[PET-OMAD-S+D3(BJ) (machine-learned potential)] BeZnO₂ (#156), -1.5% [1-100] uniaxial strain: strain energy per atom = 1.121 meV per atom, uniaxial stress (+ tensile, − compressive) = -2.666 GPa